Calculated properties

Calculations on Zr₂GeC MAX phase (P6₃/mmc, no. 194) with DFT-LDA yield a density of states N(E) averaged over approximately E_F ± 0.2 eV of 0.374 states/eV per atom.
With GGA-PBEsol, we obtain for TaAu3 (Pmmn) a density of states N(E) averaged over approximately E_F ± 0.2 eV of 0.327 states/eV per atom, an arithmetic mean of the Voigt and Reuss shear moduli of 68.31 GPa, a modulus of elasticity (Hill average) of 184.6 GPa, a Poisson's ratio (Hill) of 0.351, a v_L (polycrystal) of 3.961 km s⁻¹ and a shear sound speed (polycrystalline) of 1.898 km s⁻¹.
Calculations on Ti4WMn5 (P4/mmm) with DFT-LDA yield a density of states N(E) averaged over approximately E_F ± 0.2 eV of 0.920 states/eV per atom and a largest on-site spin moment of 0.000 Bohr magnetons.
With r2SCAN meta-GGA, we obtain for ordered Ga₀.₅Al₀.₅As (P6₃mc, no. 186) (remark: doubtful) a density of states N(E) averaged over approximately E_F ± 0.2 eV of 0.067 states/eV per atom.
With BLYP, we obtain for La₂RhPt₃Sn₄ (P4̄m2, no. 115) (at a pressure of 6 GPa) a density of states N(E) averaged over approximately E_F ± 0.2 eV of 0.658 states/eV per atom.
Calculations on TaCoAg (Cmcm) (+1.6% uniaxial strain along [010], other dimensions held) with GGA-PBEsol yield a density of states N(E) averaged over approximately E_F ± 0.2 eV of 0.634 states/eV per atom, an E(ε) − E(0) of 2.380 meV atom⁻¹ and a uniaxial stress σ (positive in tension) of 3.332 GPa.
With HISS, we obtain for PtCo3Al (Imm2) (on the lattice of PtCu3Al) a density of states N(E) averaged over approximately E_F ± 0.2 eV of 0.250 states/eV per atom, a degree of spin polarisation around E_F of -6.56 % and a largest on-site spin moment of 2.479 Bohr magnetons.
Calculations on GeSi₄C (Imm2, no. 44) (under uniaxial strain of +2.4% in the [010] direction) with AM05 yield a density of states N(E) averaged over approximately E_F ± 0.2 eV of 0.033 states/eV per atom.